Compound	Symmetry	System	Method	Remark	Result	measured
HfRu2IrO8	Pmmm	+4.5% (100) biaxial strain, out-of-plane dimension fixed	r2SCAN	-	DOS within ~0.4 eV of E_F 0.617 states/eV per atom	-
Cs2FI	P4/mbm	-	PBEsol	-	electron effective mass 0.36 m₀	-
Mg6SnZnSe8	C2/m	-3% (001) biaxial strain, out-of-plane dimension fixed	HSE06@PBE	-	computed band gap 0.7 eV	-
NdFeCo4Si3	Cmcm	-	PBE	-	lattice constant a 3.846 angstrom; unit-cell edge length b 12.12 angstrom; lattice parameter c 10.84 angstrom	-
WTiGe2	Pmm2	[001] axis strained by -2.25%, remaining dimensions unchanged	PBEsol	-	DOS within ~0.2 eV of E_F 0.400 states/eV per atom; average v_F 6.020 10⁵ m/s; E(ε) − E(0) 6.344 meV/atom; applied uniaxial stress (σ > 0 for tension) -5.854 GPa	-
orthorhombic BaTiO3	-	[010] axis strained by +3%, remaining dimensions unchanged	rigid-ion Morse (force field)	doubtful	E(ε) − E(0) 10.36 meV/atom; applied uniaxial stress (σ > 0 for tension) 8.357 GPa	-
rock-salt LaBi	-	-	PBE	-	DOS within ~0.2 eV of E_F 0.139 states/eV per atom; Voigt–Reuss–Hill shear modulus 26.31 GPa; Young's modulus (Voigt–Reuss–Hill average) 66.69 GPa; elastic stiffness coefficient c11 116.5 GPa; elastic stiffness coefficient c12 13.41 GPa; elastic stiffness coefficient c44 16.18 GPa	-
TiS3	P21/m	+1.5% (001) biaxial strain	PBE+D3(BJ)	-	longest Ti–neighbour distance in the first coordination sphere 2.641 angstrom; relative change in the (001) interplanar spacing -0.640 %	-
CuInSe2	P63/mmc	-	PBE	-	mass density 5.062 g/cm3; avg. NN distance r_NN 2.396 angstrom; lattice constant a 4.143 angstrom; lattice parameter c 14.85 angstrom; first-shell ⟨d⟩ at the Se site 2.262 angstrom	CuInSe2 (chalcopyrite, I-42d): density 5.77 g/cm³
CdHgSTe	P2	-	PET-OMat-S (machine-learned potential)	-	mean atomic volume 28 Å³ per atom	-
Hg3Cd4SeTe6	Cm	-	PET-MAD-S 1.6 (machine-learned potential)	-	Voigt–Reuss–Hill shear modulus 12.34 GPa; Young's modulus (Voigt–Reuss–Hill average) 33.52 GPa	-
Ti2Ga2SnGe	P4mm	+1% [110] uniaxial strain	PBEsol	-	avg. transverse strain ε_T -0.168 %	-
KLiNb2O6	R3	-	PBEsol	-	electron effective mass 0.88 m₀	-
PdRh3	Pm-3m	-	PET-OMat-S (machine-learned potential)	-	heat of formation 0.1 eV/atom	-
PbFCl-type ZrOS	-	+2% (001) biaxial strain, out-of-plane dimension fixed	PBE	doubtful	static dielectric constant ε_0 27	-
ZrTaW2Si8	C222	-	PBE+SOC	-	computed band gap 0.0 eV	-